Task: estimate the RPBE result for tetragonal TiSn₃O₆ in P4/mmm.
Answer: calculated smallest direct gap 1.317 eV

Task: estimate the MACE-MPA-0 (machine-learned potential) result for cubic YGa₃ in Pm3̄m.
Answer: bulk modulus 63 GPa

Task: estimate the HSE03 result for tetragonal SnSi₃Ge₄ in P4̄m2 (remark: doubtful: it includes the strain energy of another functional's geometry).
Answer: energy relative to the I212121 order 7.166 meV/atom

Task: estimate the SCAN result for tetragonal Th₂BiN₂ in I4/mmm (under 2 GPa).
Answer: density of states within about 0.2 eV of the Fermi level 0.170 states/eV per atom

Task: estimate the DFT (LDA) result for NiAs-type VP.
Answer: density of states within about 0.2 eV of the Fermi level 0.611 states/eV per atom and mean Fermi velocity 2.523 10⁵ m/s

Task: estimate the PET-OMat-S (machine-learned potential) result for VSiC2 in P63mc.
Answer: elastic constant C44 52.38 GPa, Poisson's ratio (Hill average) 0.310, longitudinal speed of sound in a polycrystal 8.897 km/s, transverse speed of sound in a polycrystal 4.666 km/s and elastic Debye temperature 697.0 K

Task: estimate the DFT-PBE result for tetragonal Mg₇MnAs₄ in P4̄2m (under 1 GPa) (remark: doubtful).
Answer: magnetic moment 0.24 μB/atom

Q: What does DFT-PBE give for orthorhombic La₂Ag₃Au₃Al₄ in Amm2?
A: The density of states within about 0.4 eV of the Fermi level is 0.439 states/eV per atom.

Task: estimate the PBE+D3(BJ) result for trigonal PbSiN₂ in P3m1 (ε_biax = -0.5% in the (0001) plane).
Answer: hole mass (harmonic mean over directions) 0.427 m_e, energy relative to the unstrained cell 0.876 meV/atom and mean in-plane stress, positive in tension -1.760 GPa

Q: What does HSE06@PBE give for tetragonal KLaZr₂O₆ in I4̄2m?
A: The calculated band gap is 5.58 eV.

Q: What does DFT-PBEsol give for tetragonal HfV₃O₈ in P4̄m2?
A: The magnetic moment is 0.25 μB/atom.

Task: estimate the DFT-PBE result for orthorhombic Zn₂CdO₃ in Cmc2₁ (remark: without LO-TO splitting).
Answer: highest zone-center phonon 497 cm-1

Q: What does DFT-PBEsol give for rhombohedral Hg₂Be₃S₂Se₃ in R3m?
A: The volume is 20.0 Å³/atom.

Q: What does DFT-PBE give for ZrN in P63/mmc (+0.75% biaxial strain in the (10-10) plane)?
A: The lattice constant c is 5.536 Å, the density is 7.122 g/cm³, the mean distance to the nearest neighbour is 2.297 Å, the shortest distance from N to its first shell of neighbours is 2.297 Å, the longest distance from N to its first shell of neighbours is 2.313 Å and the strain normal to the (10-10) plane is -0.409 %.
When unstrained ZrN (fcc, Fm-3m) is measured, the density is 7.35 g/cm³.

Q: What does DFT-PBEsol give for trigonal GaAlN₂ in P3m1 (ε_biax = -2% in the (0001) plane)?
A: The volume is 10.6 Å³/atom.

Task: estimate the MACE-MPA-0 (machine-learned potential) result for trigonal Cu₃Bi₂PS₆ in P3̄m1.
Answer: formation energy -0.05 eV/atom

Task: estimate the PET-MAD-S 1.6 (machine-learned potential) result for Ga2PSb in R3m.
Answer: volume 24.4 Å³/atom

Task: estimate the DFT-PBEsol result for As3Sb in Pm (-1.6% uniaxial strain along [001]).
Answer: lattice constant a 4.152 Å, lattice constant b 3.929 Å, lattice constant c 5.646 Å, density 6.263 g/cm³, mean distance to the nearest neighbour 2.584 Å and shortest distance from Sb to its first shell of neighbours 2.709 Å

Q: What does DFT-PBEsol give for tetragonal W₂MoGe₃Si₃ in I4mm (ε_biax = +2% in the (001) plane)?
A: The volume is 14.6 Å³/atom.

Q: What does rev-vdW-DF2 give for Si2C3 in Imma (at 9 GPa) (remark: doubtful: the k-mesh, or the interpolation on it, may be too coarse)?
A: The density of states within about 0.2 eV of the Fermi level is 0.233 states/eV per atom.

Task: estimate the DFT-HSE06 result for cubic SrSnO₃ in Pm3̄m.
Answer: calculated band gap 3.05 eV
Measurements on SrSnO3 (Pnma) find an optical gap of 3.88 eV (298 K, direct allowed, undoped sample, UV-visible absorption).

Task: estimate the PET-OMAD-S (machine-learned potential) result for a sheet of MoS2 (+3% uniaxial strain along a shortest lattice vector, other dimensions held).
Answer: lowest optical phonon at the zone centre (negative if imaginary) 259.3 cm⁻¹

Task: estimate the DFT-PBE result for tetragonal VO₂ in I4/mmm.
Answer: magnetic moment 0.33 μB/atom

Q: What does DFT (LDA) give for rhombohedral BeZrCTe in R3m?
A: The calculated band gap is 0.00 eV.

Q: What does PET-OMat-S (machine-learned potential) give for cubic TlCaLaMoO₆ in F4̄3m (remark: without LO-TO splitting)?
A: The highest zone-center phonon is 794 cm-1.

Task: estimate the DFT-PBE result for CdMgSSe in P3m1 (+1.5% biaxial strain in the (0001) plane).
Answer: static dielectric constant 8.9

Q: What does optB86b-vdW give for SnGe3TeSe3 in Pm (+1.6% biaxial strain in the (001) plane)?
A: The hole mass (harmonic mean over directions) is 0.443 m_e.

Task: estimate the PET-OMAD-S (machine-learned potential) result for rock-salt MoN (remark: doubtful: the cell is unstable against strain in DFT).
Answer: elastic constant C11 497.0 GPa, elastic constant C12 163.8 GPa and elastic constant C44 -23.15 GPa

Task: estimate the PBE+U result for Tl3NiF6 in Fm-3m.
Answer: lattice constant a 8.845 Å

Task: estimate the DFT-PBE result for tetragonal YInN₂ in P4/nmm (ε_biax = +0.75% in the (001) plane).
Answer: strain normal to the (001) plane -0.576 %

Q: What does DFT-PBE give for monoclinic LaYTa₂O₈ in P2 (ε_biax = +2.4% in the (001) plane, all other strains zero) (remark: doubtful)?
A: The hole mass (harmonic mean over directions) is 3.175 m_e.

Q: What does GW (G₀W₀@PBE) give for wurtzite ZnSe?
A: The calculated smallest direct gap is 2.422 eV.
As measured, it has a band gap of 2.8 eV (wurtzite, 0 K, direct).